Simulation summary

DSH predicts that Cd₂HgTe₄Zn (Pmm2, #25) has a theoretical largest Eg near the Fermi energy of 1.379 eV and a theoretical E_LUMO − E_HOMO of 1.379 eV. HSE06 predicts that a substitutional platinum impurity at the nickel site in Li₂NiO₃ (C2/m, #12) (1-in-8 replacement) has a theoretical largest Eg near the Fermi energy of 2.419 eV and a theoretical E_LUMO − E_HOMO of 2.419 eV.